Relaxed structures from a DFT study of interstitial W at the Frank partial of vacancy type in Si (Fd-3m)

They can include metastable forms and reference structures, such as a clean host or a free molecule. Learned potentials proposed many of the starting structures, and made any amorphous part.

The defect in the dipole's cell (Si616W, charge +1, net moment 1 μB), relaxed in r2SCAN:
617
Lattice="21.269 -20.057 -2.2998 19.0102 20.057 1.6686 0 0 15.3992" pbc="T T T"
Si 31.861 -7.057 -0.557
Si 34.04 -6.058 -0.589
Si 34.053 -3.665 -0.612
Si 29.58 -3.168 -0.607
Si 36.283 -2.793 -0.623
Si 23 -13.384 -0.36
Si 23.025 -11.032 -0.365
Si 29.714 -10.596 -0.447
Si 25.254 -10.16 -0.395
Si 25.286 -7.802 -0.395
Si 20.737 -7.294 -0.356
Si 27.475 -6.802 -0.435
Si 20.731 -4.986 -0.351
Si 27.502 -4.427 -0.418
Si 22.933 -4.207 -0.361
Si 18.596 -1.135 -0.365
Si 18.434 -17.283 -0.341
Si 20.709 -16.526 -0.349
Si 20.746 -14.176 -0.337
Si 16.182 -13.323 -0.295
Si 16.195 -10.959 -0.29
Si 18.479 -10.34 -0.328
Si 18.496 -8.02 -0.335
Si 14.014 -6.875 -0.288
Si 14.033 -4.541 -0.326
Si 16.34 -4.168 -0.342
Si 22.767 -1.925 -0.291
Si 11.751 -9.692 -0.18
Si 11.722 -7.308 -0.157
Si 24.876 -1.096 -0.22
Si 7.355 -6.044 -0.078
Si 24.862 1.174 -0.12
Si 7.391 -3.627 -0.04
Si 9.66 -2.877 -0.044
Si 2.821 -0.381 0.043
Si 27.146 1.414 0.043
Si 7.312 0.442 0.131
Si 9.548 -0.342 0.243
Si 30.749 0.333 1.075
Si 32.98 -0.443 1.194
Si 30.735 -3.897 1.322
Si 32.918 -2.879 1.308
Si 13.179 -1.363 1.277
Si 39.705 -0.381 1.303
Si 37.458 0.39 1.279
Si 30.722 -6.326 1.37
Si 15.457 -1.137 1.434
Si 30.648 2.865 1.351
Si 32.896 3.641 1.372
Si 32.92 6.058 1.413
Si 26.371 -13.254 1.537
Si 26.396 -10.878 1.525
Si 28.577 -9.879 1.484
Si 28.613 -7.49 1.478
Si 24.123 -7.135 1.538
Si 26.311 -3.856 1.53
Si 15.435 1.128 1.53
Si 28.521 7.357 1.544
Si 28.518 9.756 1.521
Si 21.861 -17.288 1.574
Si 24.119 -16.488 1.568
Si 17.322 -14.128 1.617
Si 24.143 -14.125 1.561
Si 19.598 -13.422 1.59
Si 19.622 -11.083 1.592
Si 21.876 -10.314 1.564
Si 15.108 -10.093 1.642
Si 21.896 -7.981 1.564
Si 15.105 -7.748 1.628
Si 17.395 -7.241 1.593
Si 17.417 -4.943 1.582
Si 24.122 -4.807 1.555
Si 19.636 -4.225 1.577
Si 12.964 -3.65 1.597
Si 19.611 -1.92 1.567
Si 21.754 -1.148 1.629
Si 17.544 1.949 1.605
Si 26.235 6.903 1.623
Si 24.079 10.983 1.618
Si 24.093 13.345 1.626
Si 12.835 -10.645 1.713
Si 26.077 -1.565 1.71
Si 21.705 1.152 1.68
Si 17.362 4.227 1.679
Si 23.95 4.188 1.662
Si 12.775 4.421 1.74
Si 26.256 4.571 1.655
Si 19.562 5.005 1.67
Si 19.547 7.312 1.678
Si 14.992 7.805 1.714
Si 21.785 8.041 1.659
Si 15.024 10.164 1.715
Si 21.799 10.359 1.651
Si 17.251 11.041 1.686
Si 17.281 13.393 1.682
Si 19.536 14.186 1.662
Si 19.565 16.536 1.668
Si 21.837 17.293 1.661
Si 8.412 -6.993 1.826
Si 10.654 -6.358 1.793
Si 10.659 -3.941 1.839
Si 23.847 1.918 1.783
Si 12.802 6.799 1.754
Si 10.565 10.596 1.767
Si 3.977 -3.55 1.911
Si 6.246 -2.798 1.901
Si 3.995 2.802 1.944
Si 10.693 3.149 1.933
Si 6.23 3.663 1.935
Si 6.241 6.057 1.909
Si 8.419 7.057 1.877
Si 6.196 -0.385 2.03
Si 27.693 0.138 2.022
Si 3.958 0.409 1.98
Si 10.567 0.684 2.225
Si 29.724 -0.68 2.945
Si 12.607 -0.115 3.145
Si 34.09 0.394 3.143
Si 34.052 -3.661 3.236
Si 29.59 -3.146 3.238
Si 36.285 -2.795 3.228
Si 36.325 -0.401 3.193
Si 31.862 -7.057 3.293
Si 34.04 -6.055 3.261
Si 34.04 2.809 3.277
Si 36.305 3.564 3.263
Si 29.628 3.947 3.321
Si 29.714 -10.596 3.403
Si 27.479 -6.794 3.415
Si 27.508 -4.416 3.43
Si 16.454 -1.9 3.379
Si 29.64 6.365 3.397
Si 31.873 7.021 3.351
Si 18.446 -17.282 3.511
Si 20.716 -16.525 3.503
Si 20.744 -14.174 3.509
Si 22.999 -13.383 3.489
Si 16.189 -13.324 3.548
Si 23.027 -11.031 3.485
Si 18.48 -10.341 3.522
Si 25.255 -10.157 3.455
Si 18.495 -8.022 3.514
Si 25.288 -7.798 3.455
Si 20.735 -7.298 3.493
Si 20.727 -4.991 3.499
Si 14.034 -4.545 3.522
Si 16.34 -4.169 3.507
Si 22.927 -4.215 3.489
Si 18.597 -1.136 3.483
Si 18.548 1.163 3.534
Si 14.227 1.584 3.45
Si 25.168 10.121 3.536
Si 27.439 10.673 3.469
Si 16.198 -10.961 3.557
Si 14.016 -6.879 3.558
Si 22.756 -1.936 3.559
Si 24.864 -1.113 3.63
Si 20.69 1.935 3.596
Si 27.324 3.668 3.576
Si 13.976 3.869 3.639
Si 20.655 4.241 3.592
Si 16.166 4.819 3.614
Si 22.872 4.961 3.588
Si 16.159 7.145 3.631
Si 22.881 7.259 3.582
Si 25.166 7.777 3.559
Si 18.385 7.994 3.607
Si 18.403 10.327 3.606
Si 13.883 10.882 3.646
Si 20.655 11.099 3.581
Si 13.911 13.257 3.634
Si 20.682 13.438 3.583
Si 16.137 14.134 3.61
Si 22.957 14.143 3.559
Si 16.159 16.497 3.602
Si 18.415 17.298 3.596
Si 11.759 -9.714 3.656
Si 11.727 -7.324 3.688
Si 24.837 1.152 3.731
Si 11.667 7.492 3.691
Si 11.703 9.881 3.686
Si 7.356 -6.052 3.767
Si 7.392 -3.632 3.808
Si 9.66 -2.878 3.804
Si 9.56 6.325 3.801
Si 2.82 -0.381 3.892
Si 0.573 0.392 3.868
Si 27.114 1.38 3.893
Si 7.366 2.879 3.863
Si 9.548 3.895 3.851
Si 7.312 0.444 3.98
Si 9.547 -0.343 4.092
Si 30.742 0.348 4.925
Si 32.974 -0.438 5.041
Si 13.18 -1.364 5.126
Si 37.46 0.391 5.13
Si 30.721 -6.323 5.218
Si 30.735 -3.891 5.168
Si 32.916 -2.874 5.157
Si 39.706 -0.382 5.154
Si 30.626 2.883 5.216
Si 32.89 3.646 5.214
Si 28.576 -9.878 5.333
Si 28.613 -7.489 5.327
Si 15.458 -1.138 5.284
Si 32.927 6.066 5.258
Si 28.554 7.345 5.336
Si 21.861 -17.288 5.428
Si 24.119 -16.488 5.42
Si 24.143 -14.125 5.41
Si 19.599 -13.423 5.438
Si 26.37 -13.254 5.387
Si 19.622 -11.084 5.441
Si 26.396 -10.878 5.375
Si 21.876 -10.315 5.415
Si 21.895 -7.982 5.413
Si 17.394 -7.242 5.442
Si 24.122 -7.137 5.388
Si 17.415 -4.944 5.432
Si 24.12 -4.81 5.404
Si 19.634 -4.227 5.427
Si 26.31 -3.86 5.379
Si 12.964 -3.651 5.445
Si 19.607 -1.922 5.417
Si 15.435 1.128 5.38
Si 28.524 9.736 5.369
Si 17.324 -14.129 5.461
Si 15.107 -10.095 5.488
Si 15.104 -7.75 5.477
Si 21.749 -1.15 5.479
Si 21.698 1.15 5.532
Si 17.543 1.948 5.455
Si 17.36 4.226 5.529
Si 23.949 4.184 5.513
Si 26.255 4.561 5.5
Si 19.56 5.005 5.52
Si 26.265 6.896 5.468
Si 19.544 7.311 5.528
Si 21.781 8.04 5.508
Si 21.798 10.358 5.501
Si 17.252 11.04 5.536
Si 24.077 10.984 5.468
Si 24.092 13.345 5.476
Si 17.281 13.393 5.531
Si 19.535 14.186 5.512
Si 19.565 16.536 5.518
Si 21.837 17.292 5.511
Si 12.835 -10.647 5.563
Si 10.654 -6.362 5.634
Si 26.067 -1.574 5.562
Si 23.839 1.914 5.635
Si 12.776 4.421 5.589
Si 12.803 6.797 5.603
Si 14.993 7.804 5.564
Si 15.025 10.163 5.565
Si 10.566 10.596 5.617
Si 8.413 -6.996 5.675
Si 10.66 -3.943 5.685
Si 6.246 -2.797 5.748
Si 8.419 7.057 5.727
Si 3.977 -3.55 5.761
Si 3.958 0.409 5.829
Si 3.993 2.802 5.794
Si 10.694 3.148 5.782
Si 6.229 3.663 5.785
Si 6.241 6.057 5.759
Si 6.195 -0.385 5.878
Si 27.685 0.126 5.872
Si 10.568 0.684 6.073
Si 29.721 -0.679 6.791
Si 36.322 -0.401 7.042
Si 12.607 -0.115 6.994
Si 34.085 0.393 6.992
Si 31.864 -7.061 7.138
Si 34.04 -6.055 7.109
Si 34.052 -3.66 7.084
Si 29.59 -3.147 7.086
Si 36.285 -2.795 7.077
Si 34.04 2.807 7.115
Si 36.305 3.564 7.109
Si 16.454 -1.9 7.23
Si 29.627 3.947 7.196
Si 29.639 6.365 7.223
Si 31.873 7.019 7.2
Si 23 -13.383 7.339
Si 23.026 -11.031 7.335
Si 29.714 -10.597 7.251
Si 25.255 -10.158 7.306
Si 25.287 -7.799 7.305
Si 20.733 -7.299 7.343
Si 27.478 -6.795 7.265
Si 20.725 -4.992 7.348
Si 27.507 -4.417 7.28
Si 22.925 -4.217 7.338
Si 18.596 -1.137 7.334
Si 14.227 1.585 7.3
Si 27.441 10.669 7.307
Si 18.432 -17.283 7.365
Si 20.708 -16.526 7.356
Si 20.746 -14.176 7.356
Si 16.187 -13.324 7.391
Si 16.195 -10.961 7.405
Si 18.478 -10.342 7.371
Si 18.493 -8.023 7.364
Si 14.014 -6.878 7.405
Si 14.032 -4.544 7.371
Si 16.339 -4.17 7.357
Si 22.749 -1.938 7.409
Si 18.545 1.162 7.386
Si 20.687 1.935 7.448
Si 27.322 3.664 7.426
Si 20.652 4.24 7.442
Si 22.87 4.96 7.436
Si 22.883 7.258 7.428
Si 25.17 7.774 7.39
Si 25.169 10.118 7.383
Si 20.655 11.099 7.431
Si 20.682 13.438 7.432
Si 22.957 14.144 7.409
Si 18.416 17.298 7.446
Si 11.753 -9.702 7.497
Si 11.722 -7.315 7.535
Si 24.856 -1.116 7.481
Si 13.976 3.869 7.489
Si 16.166 4.819 7.465
Si 16.16 7.145 7.482
Si 11.668 7.49 7.54
Si 18.385 7.994 7.458
Si 11.705 9.879 7.534
Si 18.403 10.327 7.456
Si 13.883 10.882 7.495
Si 13.911 13.258 7.483
Si 16.137 14.133 7.46
Si 16.16 16.496 7.452
Si 7.355 -6.043 7.611
Si 24.834 1.149 7.581
Si 7.391 -3.627 7.655
Si 9.66 -2.877 7.651
Si 2.821 -0.38 7.743
Si 0.573 0.392 7.719
Si 27.112 1.374 7.74
Si 7.366 2.878 7.713
Si 9.548 3.894 7.7
Si 9.56 6.324 7.65
Si 7.312 0.442 7.829
Si 9.548 -0.342 7.941
Si 30.737 0.338 8.777
Si 32.972 -0.442 8.891
Si 30.74 -3.908 9.009
Si 32.917 -2.879 9.006
Si 13.181 -1.362 8.976
Si 39.705 -0.381 9.004
Si 37.457 0.39 8.979
Si 30.725 -6.333 9.063
Si 15.459 -1.136 9.134
Si 30.648 2.882 9.08
Si 32.901 3.643 9.053
Si 32.929 6.055 9.101
Si 28.52 7.349 9.134
Si 26.37 -13.255 9.237
Si 26.396 -10.879 9.224
Si 28.577 -9.881 9.182
Si 28.614 -7.493 9.176
Si 24.121 -7.137 9.238
Si 26.308 -3.862 9.228
Si 15.434 1.129 9.231
Si 28.519 9.748 9.221
Si 21.862 -17.288 9.276
Si 24.12 -16.488 9.269
Si 17.332 -14.139 9.293
Si 24.143 -14.126 9.261
Si 19.605 -13.423 9.287
Si 19.619 -11.084 9.291
Si 21.875 -10.315 9.265
Si 15.099 -10.094 9.334
Si 21.894 -7.983 9.263
Si 15.1 -7.746 9.326
Si 17.392 -7.244 9.291
Si 17.414 -4.945 9.282
Si 24.118 -4.81 9.253
Si 19.634 -4.228 9.277
Si 12.965 -3.649 9.294
Si 19.607 -1.922 9.269
Si 21.75 -1.151 9.332
Si 17.543 1.949 9.307
Si 26.247 4.563 9.342
Si 26.237 6.896 9.317
Si 24.08 10.982 9.317
Si 24.094 13.345 9.324
Si 12.816 -10.612 9.413
Si 26.06 -1.575 9.412
Si 21.698 1.149 9.383
Si 17.362 4.228 9.38
Si 23.943 4.186 9.362
Si 12.776 4.421 9.439
Si 19.562 5.006 9.372
Si 19.549 7.312 9.377
Si 14.992 7.804 9.414
Si 21.787 8.041 9.357
Si 15.024 10.163 9.414
Si 21.799 10.359 9.35
Si 17.251 11.041 9.386
Si 17.281 13.393 9.382
Si 19.536 14.186 9.362
Si 19.565 16.536 9.368
Si 21.837 17.293 9.361
Si 8.409 -6.978 9.519
Si 10.654 -6.352 9.483
Si 10.661 -3.937 9.535
Si 23.84 1.916 9.485
Si 12.802 6.798 9.453
Si 10.567 10.593 9.464
Si 3.977 -3.55 9.61
Si 6.247 -2.798 9.598
Si 3.995 2.802 9.644
Si 10.693 3.148 9.632
Si 6.23 3.663 9.634
Si 6.241 6.056 9.609
Si 8.419 7.056 9.576
Si 6.196 -0.386 9.729
Si 27.681 0.121 9.721
Si 3.959 0.409 9.679
Si 10.567 0.683 9.923
Si 29.705 -0.738 10.615
Si 12.606 -0.115 10.844
Si 34.078 0.401 10.84
Si 34.053 -3.664 10.932
Si 29.584 -3.185 10.924
Si 36.282 -2.792 10.927
Si 36.317 -0.395 10.892
Si 31.862 -7.058 10.991
Si 34.04 -6.058 10.959
Si 34.004 2.82 10.978
Si 36.286 3.557 10.969
Si 31.889 7.066 11.016
Si 29.714 -10.596 11.102
Si 27.475 -6.804 11.114
Si 27.501 -4.431 11.127
Si 16.456 -1.895 11.08
Si 29.653 3.913 11.068
Si 29.587 6.487 11.055
Si 18.438 -17.283 11.212
Si 20.712 -16.526 11.203
Si 20.744 -14.177 11.209
Si 22.998 -13.384 11.189
Si 16.256 -13.317 11.249
Si 23.025 -11.033 11.184
Si 18.475 -10.343 11.222
Si 25.254 -10.161 11.155
Si 18.491 -8.023 11.214
Si 25.285 -7.803 11.155
Si 20.733 -7.298 11.193
Si 20.727 -4.99 11.199
Si 14.038 -4.534 11.222
Si 16.343 -4.164 11.207
Si 22.929 -4.212 11.189
Si 18.599 -1.133 11.185
Si 18.549 1.166 11.236
Si 14.225 1.585 11.151
Si 25.171 10.123 11.235
Si 27.438 10.695 11.153
Si 16.181 -10.948 11.259
Si 14.022 -6.867 11.257
Si 22.757 -1.931 11.262
Si 24.865 -1.105 11.336
Si 20.691 1.938 11.299
Si 27.329 3.696 11.269
Si 13.976 3.869 11.339
Si 20.657 4.244 11.294
Si 16.165 4.819 11.315
Si 22.875 4.965 11.289
Si 16.16 7.146 11.331
Si 22.886 7.263 11.28
Si 25.174 7.779 11.253
Si 18.386 7.995 11.306
Si 18.403 10.327 11.306
Si 13.883 10.882 11.344
Si 20.656 11.099 11.28
Si 13.911 13.257 11.331
Si 20.682 13.438 11.282
Si 16.137 14.134 11.31
Si 22.958 14.144 11.257
Si 16.159 16.498 11.302
Si 18.415 17.298 11.296
Si 11.765 -9.667 11.353
Si 11.73 -7.29 11.387
Si 24.851 1.164 11.427
Si 11.667 7.492 11.39
Si 11.703 9.881 11.385
Si 7.355 -6.045 11.466
Si 7.391 -3.628 11.507
Si 9.66 -2.877 11.503
Si 9.56 6.324 11.5
Si 2.821 -0.381 11.592
Si 0.574 0.392 11.568
Si 27.137 1.396 11.584
Si 7.366 2.878 11.563
Si 9.548 3.894 11.55
Si 7.312 0.443 11.68
Si 9.548 -0.342 11.791
Si 30.722 0.215 12.597
Si 32.984 -0.458 12.738
Si 13.18 -1.362 12.827
Si 37.457 0.39 12.829
Si 30.72 -6.327 12.918
Si 30.731 -3.897 12.868
Si 32.92 -2.889 12.857
Si 39.705 -0.382 12.853
Si 30.586 2.728 12.924
Si 32.803 3.593 12.923
Si 28.577 -9.881 13.033
Si 28.613 -7.492 13.027
Si 15.458 -1.136 12.984
W 30.681 5.527 13.016
Si 32.995 6.155 12.964
Si 28.527 7.464 13.024
Si 21.862 -17.289 13.125
Si 24.12 -16.488 13.118
Si 24.143 -14.126 13.11
Si 19.605 -13.422 13.142
Si 26.37 -13.255 13.086
Si 19.62 -11.083 13.142
Si 26.396 -10.879 13.074
Si 21.876 -10.314 13.113
Si 21.896 -7.981 13.113
Si 17.395 -7.24 13.144
Si 24.124 -7.134 13.087
Si 17.417 -4.941 13.133
Si 24.124 -4.805 13.103
Si 19.637 -4.224 13.127
Si 26.315 -3.854 13.079
Si 12.965 -3.648 13.146
Si 19.611 -1.917 13.119
Si 15.433 1.129 13.081
Si 28.53 9.82 13.067
Si 17.332 -14.138 13.187
Si 15.099 -10.086 13.199
Si 15.102 -7.739 13.179
Si 21.754 -1.144 13.182
Si 21.712 1.157 13.231
Si 17.542 1.95 13.156
Si 17.361 4.228 13.23
Si 23.961 4.198 13.214
Si 26.271 4.577 13.201
Si 19.561 5.006 13.221
Si 26.266 6.908 13.172
Si 19.547 7.312 13.227
Si 21.784 8.041 13.208
Si 21.799 10.36 13.2
Si 17.251 11.041 13.236
Si 24.078 10.985 13.166
Si 24.093 13.347 13.175
Si 17.281 13.393 13.232
Si 19.536 14.186 13.212
Si 19.565 16.536 13.218
Si 21.838 17.292 13.21
Si 12.813 -10.591 13.268
Si 10.654 -6.352 13.341
Si 26.083 -1.56 13.259
Si 23.857 1.927 13.334
Si 12.776 4.421 13.289
Si 12.802 6.799 13.303
Si 14.993 7.805 13.264
Si 15.024 10.164 13.264
Si 10.566 10.595 13.316
Si 8.41 -6.978 13.38
Si 10.661 -3.937 13.387
Si 8.419 7.056 13.426
Si 3.977 -3.55 13.46
Si 6.247 -2.798 13.45
Si 3.959 0.409 13.529
Si 3.995 2.802 13.493
Si 10.693 3.148 13.482
Si 6.23 3.663 13.484
Si 6.241 6.056 13.459
Si 6.196 -0.385 13.579
Si 27.702 0.147 13.574
Si 10.567 0.684 13.773
Si 29.717 -0.715 14.504
Si 36.318 -0.398 14.741
Si 12.606 -0.114 14.694
Si 34.08 0.397 14.69
Si 34.009 2.816 14.821
Si 36.288 3.558 14.806
Si 29.684 3.878 14.819
Si 16.454 -1.899 14.929
Si 31.898 7.094 14.93
Si 14.225 1.585 15.001
Si 29.586 6.553 14.956
Si 27.439 10.694 15.019
Si 18.55 1.164 15.083
Si 20.693 1.937 15.146
Si 27.359 3.721 15.129
Si 20.656 4.243 15.141
Si 22.874 4.965 15.137
Si 22.884 7.263 15.13
Si 25.171 7.78 15.096
Si 25.17 10.124 15.082
Si 20.656 11.1 15.13
Si 20.682 13.438 15.132
Si 22.958 14.144 15.109
Si 18.415 17.298 15.145
Si 13.976 3.87 15.189
Si 16.165 4.82 15.165
Si 16.16 7.146 15.181
Si 11.667 7.492 15.24
Si 18.385 7.995 15.157
Si 11.703 9.881 15.235
Si 18.403 10.327 15.156
Si 13.883 10.882 15.194
Si 13.911 13.258 15.182
Si 16.136 14.135 15.159
Si 16.158 16.499 15.151
Si 0.573 0.392 15.417
Si 7.366 2.878 15.413
Si 9.548 3.894 15.4
Si 9.56 6.325 15.35
